DFT results

| crystal | symmetry | case | functional | remark | activation energy of diffusion at a fixed vacancy concentration [eV] |
|---|---|---|---|---|---|
| TiSi2 | Cmcm, No. 63 | vacancy-assisted nickel migration, on Ti's site, paired with a vacancy of Ti, axes a < c < b | PBEsol on r2SCAN geometries | the same calculation in r2SCAN missed its lab check | 3.52 |
| NiSi2 | Fm-3m, No. 225 | vacancy-assisted silver migration, on Si's site, paired with a vacancy of Si | RPBE on r2SCAN geometries | the same calculation in r2SCAN missed its lab check; an upper bound | 1.37 |